{"formula": "BaYZn2Ge2", "sg": "P-3m1", "case": "(11-20) surface, 8.5 Å film", "xc": "PBEsol", "density of states N(E) averaged over approximately E_F ± 0.2 eV [states/eV per atom]": 0.693}
{"formula": "Ag2SnZn2", "sg": "P4/mbm", "case": "(100) facet, film 11.7 angstroms in thickness", "xc": "vdW-DF3-opt1", "remark": "doubtful: it includes the strain energy of another functional's geometry", "surface energy σ [J/m²]": 0.81}